[r2SCAN] WCo5 (P-62m, No. 189): formation energy = 0.14 eV/atom
[SOGGA11] FePt5 (Cmmm, No. 65): formation energy = -0.19 eV/atom
[HSE06] NbCu2Zn3 (P4/mmm, No. 123): formation energy = -0.12 eV/atom
[HSE06+D3(BJ)] ZrMoS4 (Pmmn, No. 59): formation energy = -1.22 eV/atom